Computed values

ilmenite-type magnesium metastannate(0001) surface by band alignment (HSE06, as a correction to r²SCAN) => barrier height for electron injection from InP (HSE06) 1.78 eV, hole barrier height Φh from InP (HSE06) 1.38 eV, minimum carrier injection barrier from InP at the lowest-energy surface in HSE06 1.38 eV
Al2Te4O11(10-2) surface (P2_1/c, no. 14) by band alignment (HSE06, as a correction to r²SCAN) => barrier height for electron injection from InP (HSE06) 2.12 eV, hole barrier height Φh from InP (HSE06) 0.59 eV, minimum carrier injection barrier from InP at the lowest-energy surface in HSE06 0.59 eV
HfSiO4 (hafnium silicate) (I4_1/amd, no. 141), (100) slab by band alignment (HSE06, as a correction to r²SCAN) => barrier height for electron injection from InP (HSE06) 2.33 eV, hole barrier height Φh from InP (HSE06) 3.56 eV, minimum carrier injection barrier from InP at the lowest-energy surface in HSE06 2.33 eV
PbMgO3(11-20) surface (R-3, no. 148), against: InP by band alignment (HSE06, as a correction to r²SCAN) => barrier height for electron injection from InP (HSE06) -1.80 eV, hole barrier height Φh from InP (HSE06) 2.84 eV, barrier height min(Φe, Φh) from InP at the HSE06 level -1.80 eV
GaTiTaO6(110) surface (P4_2nm, no. 102) by band alignment (HSE06, as a correction to r²SCAN) => barrier height for electron injection from InP (HSE06) -0.72 eV, hole barrier height Φh from InP (HSE06) 2.93 eV, minimum carrier injection barrier from InP at the lowest-energy surface in HSE06 -0.72 eV
HfSnO4(111) surface (P2/c, no. 13), against: InP by band alignment (HSE06, as a correction to r²SCAN) (remark: about 0.3 eV more on a face of like energy) => barrier height for electron injection from InP (HSE06) 0.83 eV, minimum carrier injection barrier from InP at the lowest-energy surface in HSE06 0.83 eV